Calculated properties

Compound	System	Functional	Remark	Result
monoclinic hafnia	pair made of tin at the hafnium position and zirconium at the hafnium position (SnHf–ZrHf), net charge -2 e	r2SCAN	-	q_Bader(O) for one atom 4.1 Å from the defect center -1.36 e; q_Bader(O) for one atom 4.2 Å from the defect center -1.35 e; q_Bader(O) for one atom 4.3 Å from the defect center -1.32 e; q_Bader(O) for one atom 5.9 Å from the defect center -1.29 e
bare hexagonal La2O3(0001)	surface O atom (bonded to H and 3 La; donating an H bond to O; 0.4 Å above the adsorbate-free surface's top heavy atom) beside reacted HCOOH (split into CHO2 (on La) and H (on O)), coverage 0.83 per nm²	r2SCAN on r2SCAN+rVV10 geometries	other products may be lower	O Bader charge (ground state) -1.41 e
SiO₂(0001) (α-quartz, 9.7 geminal silanols/nm²)	surface O atom (bonded to Si, and to Al of the adsorbate; level with the adsorbate-free surface's top heavy atom) beside reacted Al(NMe2)3 (turned into C6H20AlN3 (with H2 from the slab, on O)), 0.70 nm⁻² coverage	r2SCAN on r2SCAN+rVV10 geometries	other products may be lower	O Bader charge (ground state) -1.62 e; final-state Bader charge of O, including the core-hole charge -0.89 e
monoclinic zirconium dioxide	pair made of carbon at the oxygen position and niobium at the zirconium position (CO–NbZr), -1 charge state, on the oxygen site with 4 zirconium neighbors between 2.15 and 2.27 Å	r2SCAN	-	O Bader charge averaged over 2 atoms of the type with the lower signed value among 2 types 2.3 Å from the defect center -1.33 e; Bader charge on a single O atom at 2.3 Å from the defect centre, the higher of 2 distinct values there -1.27 e; q_Bader(O) for one atom 2.6 Å from the defect center -1.27 e; Zr Bader charge (mean of 2 atoms, 2.7 Å from defect centre) 2.54 e; q_Bader(O) for one atom 2.7 Å from the defect center -1.33 e; q_Bader(Zr) for one atom 3.1 Å from the defect center 2.58 e
clean wurtzite ZnO(101̄0)	surface O atom (bonded to 3 Zn, and to Al of the adsorbate; 0.2 Å below the adsorbate-free surface's top heavy atom) beside the adsorbed product of the step AlMe2* → AlMe* + Me* (earlier: AlMe3 monomer dissociates at its bond to Me), 0.75 nm⁻² coverage	r2SCAN on r2SCAN+rVV10 geometries	the product may have lower forms	O Bader charge (ground state) -1.44 e; final-state Bader charge of O, including the core-hole charge -0.88 e